{"compound": "polar orthorhombic (Pca21) Hf0.5Zr0.5O2 with Si on 6.25% of the cation sites", "system": "(001) film at -2% biaxial strain, one quasi-random Hf15Zr15Si2O64 cell, uniform polarization reversal through the tetragonal structure", "method": "GGA-PBEsol", "remark": "not checked against measurements", "switching barrier [meV per formula unit]": 49.2, "energy of the reversed state relative to the start, with the dopants left in place [meV per formula unit]": 11.9, "spontaneous polarization (half the charge switched along c) [μC/cm²]": 51.1}
{"compound": "amorphous InGaZnO_x (In/Ga/Zn molar ratio 2/1/2)", "system": "In atom (with a share of the trapped electrons; neighbours O at 2.16, 2.17, 2.21 and 2.25 Å; nearest metal Zn at 2.62 Å; 2.85 Å from the defect) at interstitial H (charge -1; as a hydroxyl; nearest metals Zn at 2.4 Å, Zn at 2.4 Å, Zn at 2.6 Å, In at 2.9 Å and In at 3.0 Å)", "method": "LAK ΔSCF on r2SCAN geometries", "remark": "not checked against measurements; a learned potential made the glass; it may ionize in a larger cell; metals trap two of the electrons, and in HSE06 such forms are almost never as stable as charge +1; includes a lasting rearrangement of the glass; without the cell's charged background, about 0.2 eV higher per unit of positive charge", "core-level In 3d binding-energy shift (relative to its element's mean in the defect-free film) [eV]": -0.78}